Calculated properties

| Compound | Case | Functional | Remark | Isotropic ¹⁴N hfcc [MHz] | ¹⁴N anisotropic hyperfine constant b (A∥ = a + 2b) [MHz] | ¹⁴N quadrupole coupling constant e²qQ/h [MHz] | Quadrupole asymmetry parameter | ∫(ρ↑ − ρ↓) dV over the atom's Voronoi cell [electrons] | s-orbital spin population in the atom's PAW sphere [electrons] |
|---|---|---|---|---|---|---|---|---|---|
| wurtzite AlN | defect pair of lithium substituting for aluminum and carbon substituting for nitrogen, charge 0, spin 1/2, about Cs symmetry, nucleus: N with 4 Al at 1.86 to 1.88 Å, 2.79 Å from the atom with the most spin, mean of 2 alike | DFT-HSE06 | this charge is never the stable one | 2.31 | 1.57 | 0.51 | 0.73 | 0.025 | 0.001 |